According to r2SCAN, ordered BaNiSi₀.₂₅Ge₁.₇₅ (Cm, monoclinic) has a transverse speed of sound in a polycrystal of 2.354 km/s and an elastic Debye temperature of 280.5 K.
According to EAM (force field), NiPtCu12 (P-1) has a transverse speed of sound in a polycrystal of 2.330 km/s and an elastic Debye temperature of 341.6 K.
According to PBEsol, HfCo2Ga5 (I4/mmm) has a transverse speed of sound in a polycrystal of 2.838 km/s and an elastic Debye temperature of 389.6 K.
According to PBEsol, SrCaPd2O6 (Amm2) has a transverse speed of sound in a polycrystal of 3.403 km/s, an elastic Debye temperature of 498.9 K and a hole mass (harmonic mean over directions) of 2.164 m_e.
At the PET-OMat-S (machine-learned potential) level, Al3Ga3S6Te2Se (Cm) shows a transverse speed of sound in a polycrystal of 2.431 km/s and an elastic Debye temperature of 273.4 K.
At the PBEsol level, InGa2BP4 (Pm) shows a transverse speed of sound in a polycrystal of 3.565 km/s and an elastic Debye temperature of 443.0 K.
According to Stillinger-Weber (force field), Cd4 Hg1 S4 Se2 Zn1 (Cm, monoclinic) has a transverse speed of sound in a polycrystal of 2.501 km/s and an elastic Debye temperature of 283.4 K.
According to PBEsol, As1 Cd1 Sb1 Si1 (I2₁2₁2₁, orthorhombic) has a transverse speed of sound in a polycrystal of 2.254 km/s and an elastic Debye temperature of 250.8 K.